First-principles data

## Mo(N(CH3)2)4 adsorbed on Mo(110)
rev-vdW-DF2 results
remark: this method missed its lab check on binding energies; some starts fell apart, so it may be short-lived
harmonic-oscillator adsorption free energy at 10 Pa, 200 °C: -2.27 eV
harmonic-oscillator adsorption free energy at 10 Pa, 300 °C: -1.90 eV
harmonic-oscillator adsorption free energy at 10 Pa, 400 °C: -1.54 eV